Calculated properties

PBEsol gives SrCd2Si2 (space group P-3m1) (remark: doubtful) a basal-plane Drude plasma energy ħω_p of 4.515 eV, a Drude plasma frequency for light polarized along c of 4.277 eV and a c-axis resistivity–mean free path product of 16.02 10⁻¹⁶ Ω m².
PBEsol gives CoPtAl2 (space group P4/mmm) a basal-plane Drude plasma energy ħω_p of 6.241 eV, a Drude plasma frequency for light polarized along c of 5.112 eV, a directionally averaged resistivity–mean free path product of 10.97 10⁻¹⁶ Ω m², a basal-plane resistivity scaling figure of merit (ρ0λ) of 9.891 10⁻¹⁶ Ω m², a c-axis resistivity–mean free path product of 14.04 10⁻¹⁶ Ω m² and a ν (Hill average) of 0.342.
PBEsol predicts that NiPd (space group P4/nmm) has a basal-plane Drude plasma energy ħω_p of 6.236 eV, a Drude plasma frequency for light polarized along c of 5.478 eV, a directionally averaged resistivity–mean free path product of 6.523 10⁻¹⁶ Ω m², a basal-plane resistivity scaling figure of merit (ρ0λ) of 5.795 10⁻¹⁶ Ω m², a c-axis resistivity–mean free path product of 8.712 10⁻¹⁶ Ω m² and a ν (Hill average) of 0.335.
PBEsol predicts that Co2AgCu (space group P-6m2) has a basal-plane Drude plasma energy ħω_p of 6.676 eV, a Drude plasma frequency for light polarized along c of 5.612 eV, a directionally averaged resistivity–mean free path product of 7.118 10⁻¹⁶ Ω m², a basal-plane resistivity scaling figure of merit (ρ0λ) of 5.954 10⁻¹⁶ Ω m², a c-axis resistivity–mean free path product of 11.69 10⁻¹⁶ Ω m² and a ν (Hill average) of 0.331.